Calculated properties

Formula	Space group	System	Functional	Remark	Core-level Cd 3d binding-energy shift (relative to the perfect crystal) [eV]
zinc-blende CdTe	F-43m	Ge on Cd's site, charge 0, atom: Cd with 4 Te at 2.84 Å, 4.7 Å from the defect	HSE06 ΔSCF on r2SCAN geometries	such values missed their lab check, which had only other elements	0.00